DFT results

[rev-vdW-DF2] H2 adsorbed on Ir(211) precovered with 2.2 (EtCp) per nm², 1.82 nm² cell (remark: this method missed its lab check on clean surfaces; an adsorbed state may be short-lived; it may split as it lands; the clean surface's cell may differ in width): change in adsorption energy from the clean surface (positive if weaker) = -0.01 eV
[RPBE//rev-vdW-DF2] Ru(Me-amd)2(CO)2 adsorbed on Ru(10-15) precovered with 5.9 NH per nm², 1.69 nm² cell, Me-amd: N,N'-dimethylacetamidinate (remark: the same calculation in rev-vdW-DF2 missed its lab check on clean surfaces; the layer rearranges into a higher form than its reference, and a lower one may exist; an adsorbed state may be short-lived; the search may have missed a lower arrangement of the layer): change in adsorption energy from the clean surface (positive if weaker) = 3.19 eV
[r2SCAN+rVV10//rev-vdW-DF2] Si2H6(ads) on (Co,Si)-terminated CoSi(100) with Cl preadsorbed at 8.5 nm⁻², lateral cell area: 1.17 nm² (remark: the same calculation in rev-vdW-DF2 missed its lab check on clean surfaces; the surface itself rearranges; it may split as it lands; an adsorbed state may be short-lived; the slab's lower magnetic state isn't used; it binds differently on the clean surface): change in adsorption energy from the clean surface (positive if weaker) = 2.38 eV
[optB88-vdW//rev-vdW-DF2] HI on hydrogen-covered, Al-terminated θ-CuAl2(001) (H coverage 19.2 nm⁻²), lateral cell area: 1.46 nm² (remark: the same calculation in rev-vdW-DF2 missed its lab check on clean surfaces; the surface itself rearranges; an adsorbed state may be short-lived): change in adsorption energy from the clean surface (positive if weaker) = 0.09 eV
[rev-vdW-DF2] H2O adsorbed on Si-terminated NiSi2(111) precovered with 15.6 Si per nm², 1.15 nm² cell (remark: this method missed its lab check on clean surfaces; it binds differently on the clean surface): change in adsorption energy from the clean surface (positive if weaker) = 0.08 eV
[rev-vdW-DF2] MoO2Br2 adsorbed on (112)-oriented, Si-terminated tetragonal MoSi2 after prior adsorption of 6.5 Br atoms/nm², lateral cell area: 1.24 nm² (remark: this method missed its lab check on clean surfaces; the surface itself rearranges; it may split as it lands; an adsorbed state may be short-lived; the layer has a lower arrangement that the search missed): change in adsorption energy from the clean surface (positive if weaker) = 1.11 eV
[r2SCAN+rVV10//rev-vdW-DF2] MoBr4 adsorbate on Si-terminated Mo3Si(110) bearing 5.9 I atoms nm⁻², lateral cell area: 1.35 nm² (remark: the same calculation in rev-vdW-DF2 missed its lab check on clean surfaces; an adsorbed state may be short-lived; it may split as it lands; it binds differently on the clean surface): change in adsorption energy from the clean surface (positive if weaker) = 2.85 eV
[r2SCAN+rVV10//rev-vdW-DF2] SiH2I adsorbate on Si-terminated NbSi2(10-12) bearing 16.3 F atoms nm⁻², lateral cell area: 1.53 nm² (remark: the same calculation in rev-vdW-DF2 missed its lab check on clean surfaces; the surface itself rearranges; the layer rearranges into a higher form than its reference, and a lower one may exist; an adsorbed state may be short-lived; a bond is so stretched that an adsorbate may be little more than its pieces; the layer has a lower arrangement that the search missed; may include a further rebuilding of the surface; the clean surface was searched harder than the layer): change in adsorption energy from the clean surface (positive if weaker) = 1.69 eV
[optB88-vdW//rev-vdW-DF2] Co(tmeda)Cl2 adsorbed on Si-terminated CoSi2(111) precovered with 2.7 N(CH3)2 per nm², 1.49 nm² cell, tmeda: tetramethylethylenediamine (remark: the same calculation in rev-vdW-DF2 missed its lab check on clean surfaces; a bond is so stretched that an adsorbate may be little more than its pieces; includes a transfer of charge that depends on the cell, and is probably overstated; an adsorbed state may be short-lived; it binds differently on the clean surface): change in adsorption energy from the clean surface (positive if weaker) = 0.39 eV
[optB88-vdW//rev-vdW-DF2] Rh(C2H4)2(acac) adsorbed on Rh(211) precovered with 7.3 CO per nm², 1.78 nm² cell, acac: acetylacetonate (remark: the same calculation in rev-vdW-DF2 missed its lab check on clean surfaces; it binds differently on the clean surface): change in adsorption energy from the clean surface (positive if weaker) = 0.93 eV
[r2SCAN+rVV10//rev-vdW-DF2] C2 on the Al/Co-terminated (110) surface of CoAl at an initial AlCl coverage of 6.6 nm⁻², lateral cell area: 0.91 nm² (remark: the same calculation in rev-vdW-DF2 missed its lab check on clean surfaces; the program warned about an electronic state; the slab's lower magnetic state isn't used): change in adsorption energy from the clean surface (positive if weaker) = 0.08 eV
[rev-vdW-DF2] WF6 adsorbed on (112)-oriented, Si-terminated tetragonal WSi2 after prior adsorption of 4.8 I atoms/nm², lateral cell area: 1.24 nm² (remark: this method missed its lab check on clean surfaces; it binds differently on the clean surface): change in adsorption energy from the clean surface (positive if weaker) = 0.75 eV
[RPBE//rev-vdW-DF2] SiH3Cl on MnP-type RhSi(011) (axes b < a < c), Si termination, precovered with 8.8 Cl per nm², lateral cell area: 1.58 nm² (remark: the same calculation in rev-vdW-DF2 missed its lab check on clean surfaces; an adsorbed state may be short-lived; it binds differently on the clean surface): change in adsorption energy from the clean surface (positive if weaker) = 0.18 eV
[optB88-vdW//rev-vdW-DF2] CH3CH2OH on the (110) surface of molybdenum precovered with 8.9 chlorine atoms per nm², lateral cell area: 1.12 nm² (remark: the same calculation in rev-vdW-DF2 missed its lab check on clean surfaces; it binds differently on the clean surface): change in adsorption energy from the clean surface (positive if weaker) = 0.62 eV
[RPBE//rev-vdW-DF2] SiH3N(CH3)2 coadsorbed with a pre-existing CH3 adlayer (8.8 per nm²) on Si-terminated C54-TiSi2(111), lateral cell area: 1.36 nm² (remark: the same calculation in rev-vdW-DF2 missed its lab check on clean surfaces; the surface itself rearranges; an adsorbed state may be short-lived; it may split as it lands; may include a further rebuilding of the surface; it binds differently on the clean surface): change in adsorption energy from the clean surface (positive if weaker) = 0.24 eV
[r2SCAN+rVV10//rev-vdW-DF2] atomic H adsorbed on Al/Ni-terminated NiAl(110) precovered with 3.0 (EtCp) per nm², lateral cell area: 1.64 nm² (remark: the same calculation in rev-vdW-DF2 missed its lab check on clean surfaces; the clean surface's cell may differ in width): change in adsorption energy from the clean surface (positive if weaker) = -0.02 eV